Computed values

HSE06+D3 run on trigonal Bi4As2Se3 in P-3m1, -3% uniaxial strain along [1-100], other dimensions held finished: minimum optical phonon frequency ω_min at the Γ point (imaginary modes negative) = 19.34 cm⁻¹
r²SCAN run on monoclinic CaGe4O9 in C2, -0.5% biaxial strain in the (010) plane finished: a = 7.172 angstrom, unit cell dimension b = 11.17 angstrom, cell length c = 4.691 angstrom, D_calc = 4.670 g/cm^3, average nearest-neighbour interatomic distance = 1.801 angstrom, distance from calcium to the closest atom in its first coordination shell = 2.402 angstrom; vs observed: unstrained CaGe4O9 (hexagonal): density = 4.61 g/cm³
r²SCAN run on tetragonal VGeW in I4mm finished: average DOS within approximately ±0.2 eV of the Fermi level = 0.923 states/eV per atom, ⟨vF⟩ = 3.662 10⁵ m/s
GGA-PBEsol run on rhombohedral AlTi2N in R-3m finished: product of resistivity and electron mean free path in the ab plane = 16.43 10⁻¹⁶ Ω m², ρ0 × λ (∥ c) = 14.25 10⁻¹⁶ Ω m², relative total energy (P63/mmc phase taken as zero) = 63.18 meV per atom
r²SCAN run on orthorhombic Sn2Ba3O7 in Cmmm, -1% biaxial strain in the (001) plane (remark: doubtful: two programs disagree under PBEsol) finished: unit cell dimension b = 22.01 angstrom
LDA run on Ba2CN2I2 in C2/m (remark: doubtful: it includes the strain energy of another functional's geometry) finished: formation energy = -1.48 eV/atom
GGA-PBEsol run on Zr3SnO in Pm-3m finished: formation energy = -1.32 eV/atom
HSE06 run on rhombohedral zinc germanium arsenide (ZnGeAs2) in R3m, on the lattice of ZnSnAs2 finished: theoretical bandgap = 0.00 eV; vs observed: unstrained ZnGeAs2 (I-42d): band gap = 1.15 eV
GGA-PBEsol run on rhombohedral Ga2In3P2Sb3 in R3m finished: elastic constant C44 = 23.73 GPa, Hill-averaged Poisson ratio = 0.294, empirical-model Hv = 3.758 GPa, longitudinal wave velocity of the polycrystalline aggregate = 4.010 km/s, polycrystalline transverse sound velocity = 2.165 km/s, θD from elastic constants = 235.6 K
WC run on orthorhombic Ni2Mo in Cmcm finished: average DOS within approximately ±0.2 eV of the Fermi level = 0.566 states/eV per atom
r²SCAN run on hexagonal K3BO3 in P63/m finished: minimum optical phonon frequency ω_min at the Γ point (imaginary modes negative) = 59.52 cm⁻¹, mean high-frequency relative permittivity = 1.986, zero-frequency electronic refractive index (directional average) = 1.409
r2SCAN+D3(BJ) run on monoclinic MgOCl in C2/m (remark: doubtful) finished: average electron effective mass = 0.77 m₀
BEEF-vdW run on orthorhombic AgYSrSe3 in Cmcm finished: formation energy = -1.53 eV/atom
r2SCAN+D3(BJ)+SOC run on tetragonal oxygen (O) in P42/mnm finished: total magnetic moment per atom = 1.00 μB/atom
r²SCAN run on rhombohedral CuRhMo3Ti3 in R3 finished: formation energy = -0.20 eV/atom
r2SCAN+D4 run on orthorhombic Ca4AsPF2 in Pmm2 finished: cell volume per atom = 21.6 Å³/atom
WC run on CuAu-ordered copper indium telluride in P-4m2 (remark: doubtful: it includes the strain energy of another functional's geometry) finished: formation energy = -0.20 eV/atom; vs observed: CuInTe2 (I-42d): formation enthalpy = -107.1 kJ/mol
rVV10 run on tetragonal HgCaC4N4S4 in I-4 (remark: doubtful) finished: hole effective mass (harmonic mean over directions) = 3.199 m₀
r²SCAN run on rhombohedral In4NiPd2 in R-3m, on the lattice of Pd2NiSn4 finished: average DOS within approximately ±0.2 eV of the Fermi level = 0.493 states/eV per atom
GGA-PBEsol run on rhombohedral CuGePO in R3m finished: Voigt–Reuss–Hill shear modulus = 41.92 GPa, modulus of elasticity (Hill average) = 108.8 GPa, elastic constant C11 = 158.1 GPa, elastic constant C12 = 48.85 GPa, elastic constant C13 = 53.35 GPa, elastic constant C33 = 182.2 GPa
PBEsol+D3(BJ) run on Mg2SnSiO6 in R3 (remark: doubtful: it includes the strain energy of another functional's geometry) finished: mixing enthalpy with respect to R-3 MgSiO3 and R-3 MgSnO3 = 27.35 meV per atom
LAK run on orthorhombic Al3GaP3Sb in Amm2 finished: formation energy = -0.50 eV/atom
r²SCAN run on spinel cadmium indate in Fd-3m, +0.5% uniaxial strain along [001] finished: strain-induced change in total energy = 0.094 meV per atom, uniaxial stress σ (positive in tension) = 0.435 GPa
r²SCAN run on chalcopyrite cadmium tin arsenide, -1% biaxial strain in the (100) plane finished: minimum optical phonon frequency ω_min at the Γ point (imaginary modes negative) = 42.93 cm⁻¹
HSE06 run on tetragonal GaAgAuPd in I-4m2 finished: cell volume per atom = 16.1 Å³/atom
r²SCAN run on orthorhombic HfAgScS4 in Imma finished: cell volume per atom = 21.9 Å³/atom
r²SCAN run on Cs2CaBrClI2 in Immm finished: average electron effective mass = 0.48 m₀
r2SCAN+rVV10 run on HfV4Se10 in P-3m1 finished: cell volume per atom = 21.3 Å³/atom
r²SCAN run on tetragonal MnAgCuSbS4 in I-4 finished: formation energy = -0.42 eV/atom
LDA run on rhombohedral ZnCd2CaTe4 in R3m finished: formation energy = -0.60 eV/atom
SCAN run on cubic TaBiSr2O6 in Fm-3m finished: cell volume per atom = 15.3 Å³/atom
GGA-PBEsol run on monoclinic CdZnHgMgTe4 in Cm, -1% biaxial strain in the (010) plane finished: minimum optical phonon frequency ω_min at the Γ point (imaginary modes negative) = 23.25 cm⁻¹